Calculated properties

Compound & Space group & Functional & Result & experiment \\
\hline
Ga7NP3Bi3 & R3m & MVS & N(E) within ~0.4 eV of E$_{F}$ 0.151 states/eV per atom & - \\
NaTl2TaO4 & Cm & GGA-PBEsol & orientationally averaged effective hole mass (harmonic average) 1.286 m_0; modulus of rigidity (Hill average) 12.02 GPa; VRH Young's modulus 31.79 GPa; isotropic Poisson ratio (VRH) 0.322; longitudinal wave speed c$_{L}$ in a polycrystal 2.474 km s⁻¹ & - \\
AlBGa$_{2}$Sb$_{4}$ & P3m1 & GGA-PBEsol & N(E) within ~0.2 eV of E$_{F}$ 0.057 states/eV per atom; modulus of rigidity (Hill average) 33.77 GPa; VRH Young's modulus 85.11 GPa; C$_{11}$ 103.4 GPa; C$_{12}$ 37.10 GPa; C$_{13}$ 28.27 GPa & - \\
pyrite-type O$_{2}$Pb & - & BEEF-vdW & heat of formation -0.83 eV atom⁻¹ & O2Pb (P42/mnm): formation enthalpy -66.1 kcal/mol, or -0.955 eV/atom (298 K) \\